First-principles data

Formula	Symmetry	Case	Functional	Surface energy [J/m²]
Ca2Ir2Al3(100)	C2/m	thickness t = 9.4 Å	DFT-PBEsol	1.42